## monoclinic gallium(III) oxide, substitutional iron impurity at the gallium site adjacent to a substitutional fluorine impurity at the oxygen site, charge +1, spin 5/2, on the O site with 3 Ga at a mean 1.91 Å and the Ga site with 6 O at a mean 2.00 Å, about C1 symmetry, nucleus: O with 2 Ga at 1.84 to 1.85 Å and 1 Fe at 1.93 Å, 1.93 Å from the atom with the most spin
DFT-HSE06 results
integrated p spin density inside the atomic PAW sphere: 0.096 electrons

## β-phase Si₃N₄(0001) with 6.0 Si-H and 6.0 NH per square nanometre, etch step (*N)2(*NH)SiH + H2O(g) → (*N)2(*NH)Si(OH) + H2(g) (H2O replacing H), A_cell = 1.50 nm²
r2SCAN+rVV10 results
length of the new silicon–oxygen bond in the reaction product: 1.66 angstrom

## single N₂ molecule on freestanding single-layer 1H-MoS₂ with a V_MoS6 vacancy complex (one Mo and all six neighbouring S removed), chemisorbed
r2SCAN+rVV10 results
remark: one such state, which may not be the lowest
computed Γ–Γ electronic gap with 74 membrane atoms per supercell: 0.47 eV

## dissociation of adsorbed HCHO into adsorbed CH₂ and O on Ru(0001) with 1.3 preadsorbed ethylbenzene molecules per nm², 1.59 nm² cell, PhEt: ethylbenzene
r2SCAN+rVV10//rev-vdW-DF2 results
remark: the same calculation in rev-vdW-DF2 missed its lab check on clean surfaces' barriers; any barrier to entering the layer is left out
TS energy vs. gas-phase reactant: -0.66 eV

## reactant adduct of the vapor-phase abstraction step W(CH₃)₆ + H → W(CH₂)(CH₃)₅ + H₂, doublet spin state
ωB97M-V//ωB97X-D3(BJ) results
remark: not checked against measurements
H − H(separated reactants) at 298 K: 1.1 kJ mol⁻¹

## amorphous ternary oxide containing indium and zinc in a mole ratio of 1 to 5, O atom (neighbours Zn at 1.97 Å (which has 4 O), In at 2.06 Å (4 O), In at 2.10 Å (5 O); 2.43 Å from the defect) at an O vacancy holding one H (charge +1; as H on metal; the missing O was bonded to 2 In and 2 Zn; nearest metals Zn at 1.9 Å, In at 2.2 Å, In at 2.4 Å, Zn at 2.7 Å and Zn at 3.6 Å)
DFT-r2SCAN results
remark: not checked against measurements; a learned potential made the glass; without the cell's charged background, about 0.2 eV higher per unit of positive charge; with the core hole its sign may differ
O 1s binding energy shift in the initial-state approximation, relative to the O mean in the pristine film: 0.38 eV
initial-state chemical shift of the O 1s XPS binding energy from the same atom's defect-free value: 0.31 eV

## Au_i in amorphous HfSiO₄, charge state q = +1, arithmetic mean over cells
DFT-r2SCAN results
remark: not checked against measurements; a learned potential made the glass; a lower path may be missing
energy barrier to migrate 10 Å from the most stable site: 1.40 eV

## a 6-layer stack of BN in Ab Bc Ab Ca Bc Ca stacking, sites lettered from the bottom, anions in capitals
DFT (LDA) results
remark: not checked against measurements
interlayer gap d between layers 1 and 2 from the bottom, measured between facing atomic planes: 3.227 angstrom
interlayer gap d between layers 2 and 3 from the bottom, measured between facing atomic planes: 3.232 angstrom
interlayer gap d between layers 3 and 4 from the bottom, measured between facing atomic planes: 3.233 angstrom
interlayer gap d between layers 4 and 5 from the bottom, measured between facing atomic planes: 3.229 angstrom
interlayer gap d between layers 5 and 6 from the bottom, measured between facing atomic planes: 3.224 angstrom

## HfZrO4 [Pc], Ti on Hf's site next to interstitial H, polar orthorhombic phase, Hf and Zr in alternate (001) planes, charge 0, spin 1/2, about C1 symmetry, nucleus: O with 1 Ti at 2.08 Å, 2 Zr at 2.13 to 2.24 Å and 1 Hf at 2.21 Å, 2.08 Å from the atom with the most spin
r2SCAN on HSE06 geometries results
remark: in a test radical the isotropic part was over 25% off the all-electron value
isotropic ¹⁷O hyperfine constant A_iso: 0.74 MHz
anisotropic ¹⁷O hyperfine coupling constant b (A∥ = a + 2b): -2.44 MHz

## wurtzite BeO [P63mc], Nb on Be's site
DD-RSH-CAM results
remark: less sure for a partly filled d or f shell; the host's gap may be too wide
(0/−) acceptor level above the valence band: 9.09 eV
(0/−) acceptor level below the conduction band: 2.57 eV
(3−/4−) transition level above the valence band: 10.54 eV
(3−/4−) transition level below the conduction band: 1.13 eV

## wurtzite gallium(III) nitride, chlorine in an interstitial position, in the q = +1 charge state
r2SCAN + T-matrix results
remark: not checked against measurements; the defect's scattering is probably a little low; a charged defect's resonance can depend on the cell's size
lowest resonant phonon-scattering frequency, sharp or broad, from the scattering phase shifts: 2.1 THz

## α-aluminum oxide [R3̄c, No. 167], oxygen interstitial adjacent to a substitutional yttrium impurity at the aluminum site, charge +2, spin 1, about C1 symmetry, nucleus: O with 4 Al at 1.87 to 1.99 Å, 2.48 Å from the atom with the most spin
DFT-HSE06 results
isotropic ¹⁷O hyperfine constant A_iso: -4.67 MHz
anisotropic ¹⁷O hyperfine coupling constant b (A∥ = a + 2b): -5.61 MHz
nuclear quadrupole coupling constant of ¹⁷O: 1.66 MHz
asymmetry parameter η: 0.70
net unpaired spin inside the atomic Voronoi polyhedron: 0.061 electrons
l = 0 projected spin population in the atom's PAW sphere: 0.002 electrons

## aqueous-phase hydrolysis of the In-As linkage by water in the In(OH)₂(H₂O)-AsH₂ cluster representing InAs, hydrolysis pathway, in pure water, 6 extra water molecules treated explicitly
ωB97M-V/SMD//B3LYP-D4 results
remark: this method missed its lab check; the change with temperature is unreliable; the metal has fewer neighbors than in many solids, so may react far more easily than its film; the metal may hold too few waters; ωB97M-V's barriers on metals are below measured ones
effective activation Gibbs energy at 80 °C (maximum rise above the lowest preceding minimum, reactants included): 106.2 kJ mol⁻¹
base-10 logarithm of the per-bond Eyring rate (s⁻¹) in neat water at 80 °C: -2.8
effective activation Gibbs energy at 160 °C (maximum rise above the lowest preceding minimum, reactants included): 118.1 kJ mol⁻¹
base-10 logarithm of the per-bond Eyring rate (s⁻¹) in neat water at 160 °C: -1.3

## SiCl₃CH₃(ads) → SiCl₂CH₃(ads) + Cl(ads) on Si-terminated Mo₅Si₃(110)
RPBE//rev-vdW-DF2 results
remark: the reactant is unbound in this method, so this means little
forward barrier Ea,fwd, referenced to the adsorbed reactant: 0.93 eV

## amorphous SiO2 with 4.1 OH per nm², band of the bend of OH bonded to Si (the highest in wavenumber of 3 such; one mode per cell) at the reacting site before the step O-H* + Hf(NEtMe)4 → O-Hf(NEtMe)3* + HNEtMe, 1.5 nm² cell
DFT-PBEsol results
remark: such values missed their lab check in r2SCAN+rVV10; one small patch, and a learned potential made the glass
ω_harm: 1176 cm⁻¹

## HCHO on the (110) surface of molybdenum precovered with 10.7 oxygen atoms per nm², slab cell with a surface area of 1.12 nm²
rev-vdW-DF2 results
remark: the layer has a lower arrangement that the search missed
smallest bond length between C of the adsorbate and Mo of the surface: 2.43 angstrom
smallest bond length between O of the adsorbate and Mo of the surface: 2.07 angstrom
r_max(C–H), adsorbate-internal bonds: 1.12 angstrom
r(C–O) within the adsorbate: 1.42 angstrom

## adsorbed-state dissociation Ru(CH₃C(O)CHC(CH₂)O)* → Ru* + CH₃C(O)CHC(CH₂)O* on RuAl(110) terminated by both Al and Ru
optB88-vdW//rev-vdW-DF2 results
remark: this method puts whole depositions too far uphill
ΔE_rxn (species adsorbed separately): 0.21 eV

## amorphous In-Zn oxide (In:Zn = 5:1), In atom (bonded to 5 O; 3.56 Å from the defect) at interstitial H (charge -1; as H on metal; nearest metals In at 1.8 Å, In at 1.9 Å, Zn at 2.2 Å, Zn at 3.5 Å and In at 3.5 Å)
DFT-r2SCAN results
remark: such values missed their lab check, which had only other elements; a learned potential made the glass; usually not the lowest form at this charge
QCC C_Q for In-115: -241 MHz
electric field gradient asymmetry parameter: 0.70

## diamond cubic silicon [Fd3̄m, No. 227], substitutional tin, neutral charge state
r2SCAN + T-matrix results
remark: not checked against measurements
lowest resonant phonon-scattering frequency, sharp or broad, from the scattering phase shifts: 2.7 THz

## amorphous InGaZnO_x (In/Ga/Zn molar ratio 3/2/1), O atom (bonded to 3 In and 1 Ga at 1.86 to 2.38 Å), sample 5, generated by quenching, no defect introduced
r2SCAN with semicore states results
remark: such values missed their lab check; a learned potential made the glass
nuclear quadrupole coupling constant C_Q of ¹⁷O: 3.65 MHz

## reaction CO* → C* + O* on Si-terminated HfSi(210) (axes b < c < a)
harmonic transition-state theory on r2SCAN+rVV10//rev-vdW-DF2 results
remark: the same calculation in rev-vdW-DF2 missed its lab check on barriers; the surface itself rearranges
log10 of the forward rate constant in s⁻¹ at 200 °C: -4.7
log10 of the forward rate constant in s⁻¹ at 300 °C: -1.7
log10 of the forward rate constant in s⁻¹ at 400 °C: 0.5
log10 of the reverse rate constant in s⁻¹ at 300 °C, per site at unit coverages: -10.2
log10 of the reactive sticking coefficient at 300 °C: -5.2

## CH₃C(CH₂)CH₂(ads) on Ni₂Al₃(101̄1) with Al termination
rev-vdW-DF2 results
remark: this method missed its lab check
formation energy ΔEf with respect to gaseous CH₄ and H₂: 2.12 eV

## H_O (one H on an O site) in amorphous In-Sn-Zn oxide with In:Sn:Zn = 4:1:1, charge +1, H coordinated by Sn at 1.78 Å and In at 2.19 Å, nearest-neighbour O of H at 2.47 Å
DFT-r2SCAN results
remark: a learned potential made the glass; this method's wavenumbers just missed their lab check
highest H vibrational frequency in the harmonic approximation: 1660 cm⁻¹
QB(H): -0.43 e

## added oxygen atom in amorphous VN, begun with parallel moments, mean over cells, without zero-point energy
DFT-PBEsol results
remark: not checked against measurements; a most stable site has a host atom moved to another place, and a lower one may have been missed; the glass itself settled at a site, which makes this unsure; the magnetic state may change with the impurity at a site; a learned potential made the glass
solution energy per atom at the energetically most favourable site, relative to spin-triplet O₂(g): -3.34 eV